Computed values

According to r²SCAN+rVV10//rev-vdW-DF2, the reaction Ru(acac)3* + H* → Ru(acac)2* + Hacac* on Ru(0001) precovered with 7.5 H per nm² (1.59 nm² cell, Hacac: acetylacetone (enol), acac: acetylacetonate) (remark: the same calculation in rev-vdW-DF2 missed its lab check on clean surfaces' barriers; the barrier may be too low, as DFT didn't follow the whole path; DFT didn't follow the whole path) has an activation energy relative to the separately adsorbed reactants of 1.30 eV.